First-principles data

Crystal, Symmetry, Functional, Result, measured
Ca2Ni12P7, P-6, r2SCAN, crystal density 6.48 g cm⁻³; ΔE vs. competing phases 17 meV per atom; crystal binding energy relative to isolated atoms 4.70 eV/atom; total density of states (TDOS) at E_F 0.70 per eV per atom, -
Cu2HgSnTeS3, "Cm, no. 8", HSE06 with spin-orbit coupling, overall proportion of VBM spin polarization along one axis from HSE06 91 %; conduction-band-edge spin splitting calculated with HSE06 12 meV; coefficient of the k-linear term in the conduction-band-edge spin splitting calculated with HSE06 0.87 eV Å; HSE06 Rashba fraction of the CBM spin texture 98 %; uniaxial spin fraction at the CB edge (HSE06) 64 %; HSE06 overall share of conduction-band-edge spins along a single axis 63 %, -
CaPtAl6, P4/mmm, r2SCAN, G-modulus 41 GPa; Young's modulus 107 GPa, -
arsenopyrite-type RuSbTe, -, HSE06, computed direct band gap 1.27 eV; computed band-gap energy (incl. SOC) 1.09 eV, "band gap = 0.5 eV (thermal gap, from data above 500 K, resistivity vs temperature), band gap = 0.5 eV"